At the EAM (force field) level, orthorhombic CoAl3 in Cmcm, #63 (remark: without LO-TO splitting) shows a highest-frequency Γ mode without LO–TO splitting of 316 cm⁻¹.

At the PET-OMat-S (machine-learned potential) level, Mg4TaO5 in I4/m (remark: doubtful: the cell is unstable against strain in DFT) shows an elastic modulus C11 of 216.6 GPa, an elastic modulus C12 of 124.7 GPa, an elastic modulus C13 of 66.45 GPa, an elastic modulus C33 of 206.8 GPa and an elastic modulus C44 of 39.36 GPa.

According to r²SCAN, monoclinic CsRbOsO2F4 in Cm, #8 has a mean atomic volume of 17.7 Å³ per atom.

According to PBEsol, trigonal CsLiZnO2 in P3m1, #156 has an elastic modulus C13 of 33.69 GPa, an elastic modulus C33 of 155.0 GPa, an elastic modulus C44 of 30.46 GPa, an isotropic Poisson ratio (VRH) of 0.264, a longitudinal sound speed in the polycrystalline material of 4.756 km s⁻¹ and a v_t (polycrystal) of 2.693 km s⁻¹.

According to DD-r²SCANH, HfSnO4 in Cmmm (-1.5% biaxial strain in the (001) plane) has a calculated E_gap of 5.19 eV.

At the r²SCAN level, monoclinic Mg3Zn3S2Te3Se in Cm, #8 (+2% strain applied along the [010] axis) (remark: without LO-TO splitting) shows a highest-frequency Γ mode without LO–TO splitting of 325 cm⁻¹.

According to PBEsol, tetragonal NaCa2PO in P4/mmm, #123 has an elastic modulus C13 of 18.67 GPa, an elastic modulus C33 of 144.8 GPa, an elastic modulus C44 of 40.23 GPa, an isotropic Poisson ratio (VRH) of 0.193, a longitudinal sound speed in the polycrystalline material of 7.013 km s⁻¹ and a v_t (polycrystal) of 4.327 km s⁻¹.

According to PBEsol, monoclinic CsRbAl2S4 in C2, #5 has a lowest q = 0 optical phonon frequency ν_opt (minus sign if imaginary) of 33.58 cm⁻¹, an average ε_∞ of 3.584 and a polarization-averaged long-wavelength refractive index of 1.893.

According to r²SCAN+D3(BJ)-ATM, LaScAg2F8 in I4/mmm has an ω_max(Γ) of the simulation cell of 460.4 cm⁻¹.

At the PBEsol level, rhombohedral Ge2Si3C2 in R3m, #160 shows a Debye temperature derived from elastic moduli of 420.2 K.

According to BEEF-vdW, monoclinic BiSbV2O8 in P2, #3 ((100)-plane biaxial strain: +1.5%) has a strain energy of 0.415 meV atom⁻¹ and an average in-plane normal stress (+ tensile, − compressive) of 0.603 GPa.

At the optPBE-vdW level, orthorhombic Hf3Ti2In in Cmmm, #65 shows a calculated E_gap of 0.00 eV.